Computed values

r2SCAN+rVV10 gives the reaction B-O + H2S → B-SH + H-O of one molecule with one B-O bond in borophosphosilicate glass (BPSG) with 3 B and 2 P atoms per 14 Si atoms (Si28B6P4O75 cell) (at one 1.35 Å bond picked as typical, with the attacked B bonded to 3 O, and the leaving O to 1 B and 1 Si at an angle of 142° to the bond, before the molecule comes) (remark: the glass is a bond-switching model) a q_Bader(attacked B) of 2.43 e and an AIM charge on the departing oxygen atom of -1.62 e.

r2SCAN+rVV10 predicts that the reaction B-N + CH3OH → B-OCH3 + H-N of one molecule with one B-N bond in SiBCN glass (H atomic fraction 8%, model stoichiometry Si28B24N54C8H10) (at one 1.51 Å bond picked as typical, with the attacked B bonded to 2 N and 1 C, and the leaving N to 1 B and 2 Si at angles of 124° and 140° to the bond, in the product) (remark: the glass is a bond-switching model; the attacked bond doesn't fully break) has a q_Bader(attacked B) of 2.23 e, an AIM charge on the departing nitrogen atom of -1.87 e, a partial charge (Bader) on the molecule's O of -1.34 e and a QTAIM charge of the transferred H atom of 0.40 e.

r2SCAN+rVV10 gives the reaction B-N + H2S → B-SH + H-N of one molecule with one B-N bond in non-crystalline sp² BN (in the absence of the molecule, at one typical unreacted 1.42 Å bond, where the B to be attacked has 3 N ligands and the leaving N binds 3 B at 102° and 115° to that bond) (remark: the glass is a bond-switching model) a q_Bader(attacked B) of 2.28 e and an AIM charge on the departing nitrogen atom of -2.28 e.